Calculated properties

| Compound | System | Theory | Remark | Result |
|---|---|---|---|---|
| decomposition of surface-bound SiCl₄ to surface-bound SiCl₃ and Cl on Si-terminated PtSi(011) (b < a < c) bearing an F precoverage of 5.1 per nm² | 1.58 nm² cell | r2SCAN+rVV10//rev-vdW-DF2 | the same calculation in rev-vdW-DF2 missed its lab check on clean surfaces' barriers; the surface itself rearranges; the layer rearranges into a higher form than its reference, and a lower one may exist | activation barrier from the adsorbed reactant 2.13 eV; energy of the transition state relative to the gas-phase reactant 1.68 eV; energy of the transition state less that on the clean surface, both relative to the gas 1.57 eV |
| reaction Zr(N(CH3)2)2* → Zr(CH3NCH2)(N(CH3)2)* + H* on Al-terminated D023-ZrAl3(110) | - | r2SCAN+rVV10//rev-vdW-DF2 | the same calculation in rev-vdW-DF2 missed its lab check; the barrier may be too low, as DFT didn't follow the whole path | activation barrier from the adsorbed reactant 0.59 eV |